First-principles data

monoclinic (P21/c) HfO2 with Gd on 12.5% of the cation sites and compensating vacancies on 3.12% of the O sites, clamped to the polar phase's (111) plane at +2% biaxial strain, in its own lowest orientation, one quasi-random Hf28Gd4O62 cell; DFT-LDA (remark: not checked against measurements); shortest edge of the pseudocubic cell 4.960 Å; middle edge of the pseudocubic cell 5.086 Å; longest edge of the pseudocubic cell 5.286 Å
the aqueous cleavage of the Si-Br bond of Si(SiH3)3-Br (a cluster model of silicon after a halogen's etch) by water (helped by NH4⁺), 3 further explicit waters, etchant at 1 mol/L, associative path; PBE0-D3(BJ)/SMD//B3LYP-D4 (remark: this method missed its lab check); Gibbs energy barrier at 25 °C (largest rise from the reactants or any minimum reached first) 39.0 kJ/mol; log10 of the Eyring rate per bond in s⁻¹ (25 °C, 1 mol/L of etchant) 6.0
wz-AlN with a cation-site Sc concentration of 33.3%, (0001) film, -1% epitaxial strain, one Al32Sc16N48 SQS supercell, single-domain state; r²SCAN+rVV10; clamped-ion piezoelectric constant e33 -0.58 C/m²; internal-strain part of the piezoelectric constant e33 2.74 C/m²; clamped-ion elastic constant C33 377 GPa
the aqueous equilibrium [Ru(H2O)6]³⁺ + C7H5O2⁻ ⇌ [Ru(C7H5O2)(H2O)5]²⁺ + H2O, ligand, in any protonation state: benzoate; r²SCAN-D4/SMD//B3LYP-D4 with no outer waters (remark: the same calculation in ωB97M-V/SMD missed its lab check; the method's mean absolute error on like measurements is 8.8 log units); log10 of the binding constant at 25 °C 17.8